Q: What does DFT (r2SCAN) give for trigonal CaZn7O8 (space group P3m1, trigonal)?
A: The formation energy per atom is -1.79 eV per atom.

Task: estimate the r²SCANh result for Mg15HgGa8P8N32 (space group P1).
Answer: formation energy per atom -0.92 eV per atom

Task: estimate the r²SCANh result for orthorhombic Ca23ZnTi4O32 (space group Cmmm, orthorhombic).
Answer: formation energy per atom -3.22 eV per atom

Task: estimate the DFT (r2SCAN) result for GaSiO3 (space group P-31m).
Answer: formation energy per atom -2.29 eV per atom

Q: What does DFT (PBEsol) give for LiCoSn4 (space group I4/mcm)?
A: The formation energy per atom is -0.20 eV per atom.

Task: estimate the DFT (r2SCAN) result for CeNi2Al5 (space group Immm).
Answer: formation energy per atom -0.62 eV per atom

Task: estimate the r²SCAN0 result for triclinic NaBa7Sr8(O2)16 (space group P1, triclinic).
Answer: formation energy per atom -1.96 eV per atom

Task: estimate the r²SCAN+rVV10 result for BiInS (space group C2/m).
Answer: formation energy per atom -0.43 eV per atom

Q: What does DFT (r2SCAN) give for Heusler Pd2TiAl (space group Fm-3m, cubic)?
A: The formation energy per atom is -0.77 eV per atom.

Q: What does r²SCAN+D4 give for trigonal Sc2C (space group P-3m1, trigonal)?
A: The formation energy per atom is -0.56 eV per atom.

Q: What does HSE06+D3 give for BiAsTeSe2 (space group R3m)?
A: The formation energy per atom is -0.23 eV per atom.

Task: estimate the DFT (PBEsol) result for tetragonal Ti3Pd5 (space group P4/mmm, tetragonal).
Answer: formation energy per atom -0.63 eV per atom

Q: What does HSEsol give for K7Ca8Bi8CrCl48 (space group P1)?
A: The formation energy per atom is -1.78 eV per atom.

Task: estimate the r²SCAN+rVV10 result for rhombohedral Ba6YO7 (space group R-3, rhombohedral).
Answer: formation energy per atom -2.92 eV per atom

Task: estimate the OFR2 result for cubic SrNi4Bi12 (space group Im-3, cubic).
Answer: formation energy per atom -0.12 eV per atom

Q: What does DFT (r2SCAN) give for rhombohedral Sc2GeSe (space group R-3m, rhombohedral)?
A: The formation energy per atom is -1.42 eV per atom.

Q: What does DFT (r2SCAN) give for tetragonal CeNiB4 (space group I4/mmm, tetragonal)?
A: The formation energy per atom is -0.61 eV per atom.

Q: What does DFT (r2SCAN) give for cubic Li6Hg2O (space group Fm-3m, cubic)?
A: The formation energy per atom is -0.82 eV per atom.

Q: What does DFT (r2SCAN) give for α-CuAlCl4?
A: The formation energy per atom is -1.40 eV per atom.

Task: estimate the DFT (PBEsol) result for orthorhombic HfTa5Mo6 (space group Immm, orthorhombic).
Answer: formation energy per atom -0.15 eV per atom

Task: estimate the DFT (r2SCAN) result for GeAs2Te4 (space group R-3m).
Answer: formation energy per atom 0.02 eV per atom

Q: What does r²SCAN+rVV10 give for monoclinic Mg2CdTeSe2 (space group Cc, monoclinic)?
A: The formation energy per atom is -1.09 eV per atom.

Task: estimate the DFT (r2SCAN) result for monoclinic U2RhGe2 (space group C2/m, monoclinic).
Answer: formation energy per atom -0.58 eV per atom

Task: estimate the DFT (r2SCAN) result for monoclinic Na7Sr8Mn8AgH48 (space group Cm, monoclinic).
Answer: formation energy per atom -0.33 eV per atom

Task: estimate the HSEsol result for orthorhombic CsLa3O5 (space group Pnma, orthorhombic).
Answer: formation energy per atom -3.13 eV per atom

Task: estimate the DFT (r2SCAN) result for Sc6Co2Al (space group Immm) (no spin).
Answer: formation energy per atom -0.25 eV per atom

Q: What does hybrid DFT (HSE06) give for inverse spinel MgFe2O4 (space group Imma, orthorhombic)?
A: The formation energy per atom is -2.08 eV per atom.
In the lab, MgFe2O4 (Fd-3m) shows a formation enthalpy of -1427.7 kJ/mol (298 K).

Task: estimate the hybrid DFT (HSE06) result for cubic Ba24W7SeO48 (space group Fm-3m, cubic).
Answer: formation energy per atom -2.55 eV per atom

Task: estimate the r²SCAN+U result for Mg2Ni3O8 (space group C2/m).
Answer: formation energy per atom -1.46 eV per atom

Q: What does HSE06+D3 give for rhombohedral CuGeAsS (space group R3m, rhombohedral)?
A: The formation energy per atom is -0.26 eV per atom.

Q: What does r²SCAN+rVV10 give for hexagonal GaTe?
A: The formation energy per atom is -0.41 eV per atom.
In experiments on GaTe (C2/m), the formation enthalpy is -78 kJ/mol (298 K, calorimetry).

Q: What does r²SCAN+U give for monoclinic MnSiO3 (space group C2/c, monoclinic)?
A: The formation energy per atom is -2.71 eV per atom.
As measured, MnSiO3 (P-1) has a formation enthalpy of -301.3 kcal/mol (291 K, crystalline).